r2SCAN+rVV10 run on biaxially strained (+3.0%) clean Si(001)-(2×1), reaction Si2H6(g) → SiH3* + SiH3* (dissociative adsorption; the two halves go to facing atoms of two dimer rows) at whichever two nearby dimer atoms give the lowest path (bare Si and bare Si), 2.51 nm² cell (remark: a bare dimer is flat rather than buckled in some state; on this stretched face a flat dimer may be lower) finished: Si-Si distance at the transition state (a bond that the reaction forms, shorter of two) = 2.75 Å, Si-Si distance at the transition state (a bond that the reaction forms, longer of two) = 3.15 Å, Si-Si distance at the transition state (a bond that the reaction breaks) = 2.46 Å, lower bound on the transition state's imaginary frequency = 241 cm-1